According to DFT-r2SCAN, Cu5Ge2 (space group R3m) has a 3d-projected local density of states at the Fermi level per eV per copper atom of 0.11, a 4s-projected local density of states at the Fermi level per eV per germanium atom of 0.069 and a 4p-projected local density of states at the Fermi level per eV per germanium atom of 0.49. At the r²SCAN shifted to the HSE06 gap level, NaBi(SO4)2 (space group P21/m) shows a direct absorption edge (α = 1 μm⁻¹) of 6.08 eV, a calculated optical absorption onset relative to E_g of 0.24 eV, a direct absorption edge (α = 10 μm⁻¹) of 6.16 eV, an α_direct at λ = 589 nm of 0.00 per μm and a limiting efficiency of a 0.5-micrometre-thick solar cell based on the direct absorption spectrum of 0.0 %. According to r²SCAN+rVV10, Sr2NAt (space group R-3m) has an enthalpy of formation of -1.22 eV/atom. At the r²SCAN+rVV10 level, Rb3AgTe2 (space group R-3c) shows a V/N of 45.8 A^3/atom. According to r²SCAN+rVV10 shifted to the HSE06 gap, C8H12O4 (space group P-1) has a n (λ = 589 nm, E at 44° to b) of 1.56, an index of refraction at 589 nm along a principal axis tilted 53° from a of 1.62 and a n (λ = 589 nm, E at 49° to b) of 1.73. According to DFT-r2SCAN, Na3NbS4 (space group Fdd2) has an enthalpy of formation of -1.32 eV/atom. At the DFT-r2SCAN level, LiIrGe (space group P4/nmm) shows a reflectance at 450 nm of 54 %, a reflectance at 550 nm of 51 %, a reflectance at 633 nm of 46 % and a reflectance at 650 nm of 45 %. According to DFT-r2SCAN, CaNiAs (space group P-6m2) has an elastic constant C11 of 177 GPa, an elastic constant C12 of 83.9 GPa, an elastic constant C13 of 41.1 GPa, an elastic constant C33 of 100 GPa and an elastic constant C44 of 36.5 GPa. According to DFT-r2SCAN, Sr4Tl2N (space group I41/amd) has a minimum Sr–N interatomic distance of 2.52 Å and a shortest Tl–Tl distance of 3.42 Å. At the DFT-r2SCAN level, Bi3O4F (space group P2/c) shows an elastic constant C46 of -8.4 GPa. According to DFT-r2SCAN, Mg2Cu3Al (space group P63/mmc) has a compression modulus of 99 GPa. At the r²SCAN+rVV10 level, RaPbF4 (space group P4/nmm) shows a minimum Pb–F interatomic distance of 2.16 Å and a minimum Ra–F interatomic distance of 2.69 Å. At the DFT-r2SCAN level, BaPt5Ge2 (space group Immm) shows an enthalpy of formation of -0.62 eV/atom. At the r²SCAN+rVV10 level, C18H24K2O8S2 (space group P-1) shows a V/N of 9.6 A^3/atom. At the DFT-r2SCAN level, BaCa2V2O8 (space group R-3m) shows an average Bader volume per Ba atom of 21.8 Å3, an average Bader volume per Ca atom of 12.4 Å3, an average Bader volume per V atom of 7.2 Å3 and an average Bader volume per O atom of 14.4 Å3. At the DFT-r2SCAN level, Ni3AlGe (space group P-1) shows an unscreened free-electron (Drude) plasma energy of 3.77 eV, a minimum unscreened ħω_p over polarizations of 2.90 eV, a lowest plasmon frequency of 18.93 eV, a localized surface plasmon resonance quality factor −ε_1/ε_2 at 633 nm of 0.16, a solar absorptance of an opaque sample of 43 % and a daylight transmittance of a 10 nm film of 30 %.